Q: What does rev-vdW-DF2 give for Co(iPr-dad)2 adsorbed on Co/Si-terminated CoSi(100) precovered with 10.2 H per nm² (1.56 nm² cell, iPr-dad: 1,4-diisopropyl-1,4-diazabutadiene)?
A: The net charge of the adsorbed species by Bader analysis is 0.38 e, the Δφ on adsorption is -1.33 eV and the wavenumber of the stiffest harmonic adsorbate mode is 3095 1/cm.

Q: What does LC-ωPBE-D3(BJ)/SMD//B3LYP-D4 give for the aqueous cleavage of the Ge-Ge bond of GeH2-Ge on an edge of a ten-atom cage cut from germanium and capped with H, as on a (100) face (a cluster model of germanium) by water (3 further explicit waters, in pure water, direct path with no adduct) (remark: this method missed its lab check; the change with temperature is unreliable; rough, as its top isn't a saddle; ωB97M-V's barriers for Ge and SiGe are far above those from measured etch rates)?
A: The log₁₀(k_TST/s⁻¹) per bond (pure H₂O, 80 °C) is -16.3 and the log₁₀(k_TST/s⁻¹) per bond (pure H₂O, 160 °C) is -12.4.